Within r²SCAN+D3(BJ), FeCo3S4 in No. 121 (remark: doubtful) is found to have an energy of formation of -0.5 eV/atom.
Within GGA-PBEsol, TiV in No. 221 (remark: not the ground state; doubtful) is found to have an energy of formation of 0.1 eV/atom.
Within r²SCAN+rVV10, HfPtS2Se2 in No. 12 is found to have an energy of formation of -1.0 eV/atom.
MgTiCuIn in No. 99 was studied in GGA-PBEsol, where its energy of formation equals -0.1 eV/atom.